We ran GGA-PBEsol on a two-dimensional structure of ZrNCl (+2.4% biaxial strain in its plane) and found that its ionization energy is 6.61 eV. When ZnPbS2 (P3m1) is calculated with rev-vdW-DF2, the volume is 26.1 Å³ per atom.